crystal; case; theory; remark; result
transition state for sulfur diffusion into stepped iridium(211); 1.4 S atoms/nm², between its most stable site on the surface and that up to 2.15 Å deep; rev-vdW-DF2; the saddle leads to a state with a displaced host atom; "ν⊥(S) (lower of two modes perpendicular to the path, fixed host) 251 cm-1; higher frequency of the two S modes orthogonal to the reaction coordinate in a rigid host 308 cm-1"
atomic S on the Si-terminated NiSi2(111) surface; 2.0 S atoms/nm², most stable site; rev-vdW-DF2; -; "S local vibrational mode (LVM) frequency, lowest of three, host frozen 114 cm-1; ν_mid(S) (middle of 3 modes, fixed host) 139 cm-1; S vib. freq. (fixed host, max. of 3 modes) 297 cm-1"